Computed values

[HSE06 ΔSCF on r2SCAN+rVV10 geometries] aminated monoclinic HfO2(001) slab with 3.8 NH2 and 3.8 OH per nm², both in bridge sites, Hf atom (in Cl3Hf; bonded to 3 Cl, and to N and 2 O of the surface) of the adsorbed product of the step N-H* + HfCl4 → N-HfCl3* + HCl, surface concentration Γ = 0.95 nm⁻² (remark: its lab check passed, but had no case like this; the surface is metastable, as it has a lower form; the product may have lower forms; less sure for a transition metal in a compound): Hf 4f7/2 CLS relative to the substrate component = 0.18 eV
[PBEsol ΔSCF on r2SCAN+rVV10 geometries] OH-terminated α-cristobalite SiO2(101) bearing 4.9 single Si–OH groups per square nanometer, Hf atom (in C4H13HfN2O; bonded to 2 N and O, and to 2 O of the surface) of the adsorbed product of the step O-Hf(C5H5)(NMe2)2* + H2O → O-Hf(NMe2)2(OH)* + CpH (earlier: HfCp(NMe2)3 binds at O-H and loses NMe2 as HNMe2), surface concentration Γ = 0.61 nm⁻² (remark: not checked against measurements; the product may have lower forms; less sure for a transition metal in a compound): Hf 4f7/2 XPS chemical shift relative to hafnium bonded to 3 N and 5 C in gaseous cyclopentadienyl tris(dimethylamino)hafnium = 1.33 eV